Q: What does HSE06@PBE give for a nanosheet of InGaSSe (remark: doubtful)?
A: The electron affinity (EA) is 4.21 eV.

Q: What does rev-vdW-DF2 give for a nanosheet of HgGeSe2 (remark: doubtful)?
A: The electron affinity (EA) is 5.47 eV.

Task: estimate the r²SCAN+D3(BJ) result for a nanosheet of Al2TeSe (remark: doubtful).
Answer: electron affinity (EA) 3.56 eV

Task: estimate the PBE+D3 result for a nanosheet of InSbTe3 (remark: doubtful).
Answer: electron affinity (EA) 4.26 eV

Q: What does rev-vdW-DF2 give for a nanosheet of MoTe2 (two layers, turned 180°, Te over Te)?
A: The electron affinity (EA) is 4.01 eV.

Task: estimate the rVV10 result for a nanosheet of LuTlPI (remark: doubtful).
Answer: electron affinity (EA) 3.27 eV

Q: What does r²SCAN+D3(BJ) give for a sheet of Bi2Te2S (two layers, parallel, Te over S)?
A: The electron affinity (EA) is 4.50 eV.

Q: What does HSE06 hybrid DFT give for a sheet of MoS2 (two layers, turned 180°, S over a hollow)?
A: The electron affinity (EA) is 3.97 eV.

Task: estimate the r2SCAN meta-GGA result for a nanosheet of AsSbSe2Te (two layers, parallel, Se over Se) (remark: doubtful).
Answer: electron affinity (EA) 4.93 eV

Q: What does r²SCAN+D3(BJ) give for a nanosheet of InGaSeTe (two layers, turned 180°, Se over In) (remark: doubtful)?
A: The electron affinity (EA) is 4.50 eV.

Task: estimate the PBEsol+D3 result for a sheet of BiInSeTe2 (two layers, parallel, Te over In) (remark: doubtful).
Answer: electron affinity (EA) 5.28 eV

Task: estimate the DFT-LDA result for a nanosheet of MoSe2 (two layers, parallel, Se over Mo) (remark: doubtful).
Answer: electron affinity (EA) 4.23 eV

Q: What does RPBE+D3 give for a nanosheet of Bi2Te3 (two layers, parallel, Te over Te)?
A: The electron affinity (EA) is 4.31 eV.

Task: estimate the HSE06@PBE result for a sheet of In2SeS (two layers, parallel, S over a hollow) (remark: doubtful).
Answer: electron affinity (EA) 4.26 eV

Q: What does r2SCAN meta-GGA give for a nanosheet of InSbSe2Te (remark: doubtful)?
A: The electron affinity (EA) is 5.07 eV.

Q: What does PBE+D3 give for a nanosheet of InSe?
A: The electron affinity (EA) is 4.43 eV.

Task: estimate the PBE+D3(BJ) result for a sheet of CdI2 (two layers, parallel, I over a deeper I).
Answer: electron affinity (EA) 3.91 eV

Q: What does optB88-vdW give for a nanosheet of ZrSSe (two layers, turned 180°, S over Se) (remark: doubtful)?
A: The electron affinity (EA) is 5.68 eV.

Task: estimate the PBE+D3(BJ) result for a sheet of Bi2S3 (two layers, parallel, S over Bi).
Answer: electron affinity (EA) 5.27 eV

Q: What does HSE06 hybrid DFT give for a nanosheet of BiSbSTe2 (two layers, parallel, Te over Te) (remark: doubtful)?
A: The electron affinity (EA) is 5.50 eV.

Q: What does HSE06@PBE give for a nanosheet of PtSe2 (two layers, parallel, Se over Se)?
A: The electron affinity (EA) is 4.32 eV.

Q: What does PBE+D3(BJ) give for a sheet of SbGaSe2S (remark: doubtful)?
A: The electron affinity (EA) is 4.83 eV.

Q: What does DFT-LDA give for a sheet of GaSe (two layers, turned 180°, Se over Ga)?
A: The electron affinity (EA) is 4.37 eV.

Task: estimate the PBE+D3 result for a nanosheet of SnZnSe2 (two layers, turned 180°, Se over Se) (remark: doubtful).
Answer: electron affinity (EA) 5.62 eV

Q: What does PBE+D3(BJ) give for a nanosheet of Bi2Se2Te (two layers, parallel, Se over Bi)?
A: The electron affinity (EA) is 4.71 eV.

Task: estimate the HSE06@PBE result for a nanosheet of Cd2AsI (two layers, parallel, I over As) (remark: doubtful).
Answer: electron affinity (EA) 3.79 eV

Q: What does DFT-LDA give for a nanosheet of HfSSe (two layers, parallel, S over Hf) (remark: doubtful)?
A: The electron affinity (EA) is 5.48 eV.

Q: What does HSEsol give for a sheet of SnZnTe2 (two layers, parallel, Te over a hollow) (remark: doubtful)?
A: The electron affinity (EA) is 5.41 eV.

Q: What does rev-vdW-DF2 give for a nanosheet of WS2 (two layers, turned 180°, S over S)?
A: The electron affinity (EA) is 4.08 eV.

Q: What does DFT (PBE) give for a nanosheet of PtSSe (two layers, turned 180°, S over Pt) (remark: doubtful)?
A: The electron affinity (EA) is 4.10 eV.

Task: estimate the DFT-LDA result for a sheet of SnS2 (two layers, turned 180°, S over S).
Answer: electron affinity (EA) 5.64 eV

Task: estimate the r2SCAN meta-GGA result for a nanosheet of SnBiSbS4 (two layers, turned 180°, S over a deeper S) (remark: doubtful).
Answer: electron affinity (EA) 5.07 eV